bare Ir(111), ordered monolayer of the amine C10H6F17N (R-NH2 → RNH2*, R = 1H,1H,2H,2H-perfluorodecyl), 2.62 molecules per nm², 1 per cell by rev-vdW-DF2 (remark: this kind of calculation missed its lab check) → monolayer thickness (top atom of the uncoated surface to top atom of the molecules, excluding H) 11.1 angstrom